DFT results

r2SCAN+U fit to orders gives NbVF6 in P-1 a Dsw (energy-mapping method) of 34 meV Å².